Simulation summary

When titanium monoarsenide in P-6m2 ((0001)-plane biaxial strain: -3%) is calculated with r2SCAN, the lattice constant a is 3.381 Å, the lattice constant c is 3.407 Å, the density is 6.047 g/cm³, the mean distance to the nearest neighbour is 2.591 Å, the shortest distance from As to its first shell of neighbours is 2.591 Å and the longest distance from As to its first shell of neighbours is 2.591 Å.
In the lab, unstrained SnSe2 (P-3m1) shows a = 3.81, c = 6.14 Å (single crystal). In the lab, unstrained SnSe2 (trigonal, P-3m1) shows a density of 6.01 g/cm³. We ran r2SCAN+D3(BJ) on CdI2-type stannic selenide ((0001)-plane biaxial strain: +3%) and found that its lattice constant a is 3.941 Å, its lattice constant c is 6.036 Å, its density is 5.659 g/cm³, its mean distance to the nearest neighbour is 2.745 Å, its shortest distance from Se to its first shell of neighbours is 2.745 Å and its longest distance from Se to its first shell of neighbours is 2.745 Å.
We ran HSE06 on Ca2MgO3 in P-3m1 and found that its lattice constant a is 3.265 Å, its lattice constant c is 8.014 Å, its density is 3.422 g/cm³ and its mean distance to the nearest neighbour is 2.289 Å.
When Al2 Pt1 Rh1 Ti2 in P-6m2 is calculated with PBEsol, the lattice constant a is 4.412 Å, the lattice constant c is 5.223 Å, the density is 8.445 g/cm³ and the mean distance to the nearest neighbour is 2.543 Å.
We ran r2SCAN on Ag1 In1 Sn2 in P4/mmm and found that its lattice constant a is 3.303 Å, its lattice constant c is 8.928 Å, its density is 7.845 g/cm³ and its mean distance to the nearest neighbour is 3.118 Å.
Experiment gives PtS (P42/mmc) a = 3.477 Å (tetragonal) and a density of 10.04 g/cm³ (300 K). We ran r2SCAN on PtS in P42/mmc and found that its lattice constant a is 3.496 Å, its lattice constant c is 6.112 Å, its density is 10.10 g/cm³, its mean distance to the nearest neighbour is 2.322 Å and its mean distance from S to its 4 nearest neighbours is 2.322 Å.
As measured, In2O3 (D5_3, Ia-3) at ambient pressure has a density of 7.179 g/cm³. We ran HSE06 on In2O3 in P63/mmc (at 2 GPa) and found that its lattice constant a is 3.495 Å, its lattice constant c is 12.47 Å, its density is 6.989 g/cm³, its mean distance to the nearest neighbour is 2.114 Å, its shortest distance from In to its first shell of neighbours is 2.018 Å and its longest distance from In to its first shell of neighbours is 2.239 Å.
When Au3CuAg2 in C2/m (-1.5% uniaxial strain along [010]) is calculated with r2SCAN, the lattice constant a is 9.183 Å, the lattice constant b is 3.901 Å, the lattice constant c is 5.808 Å, the density is 14.61 g/cm³, the mean distance to the nearest neighbour is 2.801 Å and the shortest distance from Au to its first shell of neighbours is 2.783 Å.
When CsMgAs in P4/nmm is calculated with r2SCAN, the lattice constant a is 4.635 Å, the lattice constant c is 8.688 Å, the density is 4.131 g/cm³ and the mean distance to the nearest neighbour is 3.040 Å.
Experimentally, PbSnO3 (phase not stated) has a density of 8.1 g/cm³. We ran r2SCAN+rVV10 on PbSnO3 in C2/m and found that its lattice constant a is 14.22 Å, its lattice constant b is 3.241 Å, its lattice constant c is 7.559 Å, its density is 8.193 g/cm³, its mean distance to the nearest neighbour is 2.092 Å and its β of the conventional cell is 119.6 °.
When C1 Nb1 Ti1 in R3m is calculated with r2SCAN, the lattice constant a is 3.114 Å, the lattice constant c is 14.65 Å, the density is 6.186 g/cm³ and the mean distance to the nearest neighbour is 2.133 Å.
When As2 S1 Se2 in R-3m is calculated with rev-vdW-DF2, the lattice constant a is 3.752 Å, the lattice constant c is 27.47 Å, the density is 5.056 g/cm³, the mean distance to the nearest neighbour is 2.649 Å, the shortest distance from Se to its first shell of neighbours is 2.631 Å and the longest distance from Se to its first shell of neighbours is 2.631 Å.